Computed values

Al-substituted Hf site in an a-HfO2 stack with TiN(001) electrodes on both sides and 5.2 more O per square nanometre, distance to the outermost electrode plane 5.6 Å, interface 1, in am-HfO2, coordination 7 O, sheet density 8.6×10¹³ cm⁻²
functional: HSE06
remark: one site in one model
charge state at the electrode's Fermi level: -1 e
number of Bader electrons that the electrode gains from the defect: -0.36
length of the Al atom's shortest bond, to O: 1.85 Å
Bader charge of the Al atom: 2.59 e

Al substituting for Zr in a TiN(001)/monoclinic ZrO2(010)/TiN(001) stack, monoclinic ZrO2 region, 10.7 Å away from the last atomic plane of the electrode at interface 2, bonded to 7×O, 9.2×10¹³ cm⁻²
functional: LAK
remark: one site in one model
charge state at the electrode's Fermi level: -1 e
number of Bader electrons that the electrode gains from the defect: -0.34
Bader charge of the Al atom: 2.60 e

O vacancy in an Mo(110)-electrode stack of amorphous SiO2 holding 1.8 more O per nm², distance to the outermost electrode plane 6.1 Å, interface 2, in am-SiO2, coordination 2 Si, sheet density 8.9×10¹³ cm⁻²
functional: r2SCAN
remark: one site in one model
charge state at the electrode's Fermi level: 0.00 e
number of Bader electrons that the electrode gains from the defect: -0.03
shortest distance across the vacancy, Si-Si: 2.33 Å